{"compound": "hexagonal BABF", "space_group": "No. 190", "system": "substitutional Mg on the Al site (MgAl)", "method": "r2SCAN with HSE06 band edges", "zero-phonon energy for electron capture at a centre of charge 0 [eV]": 6.09, "lattice reorganization energy λ (e⁻ capture, initial q = 0) [eV]": 1.57, "mean energy of the phonons coupled to electron capture by a center of charge 0 [meV]": 84, "S (Huang–Rhys, lower bound) for e⁻ capture at q = 0": 18.6, "classical electron capture barrier ΔEb (initial charge 0) [eV]": 3.26, "vertical emission energy for radiative electron capture by the 0 state [eV]": 4.52}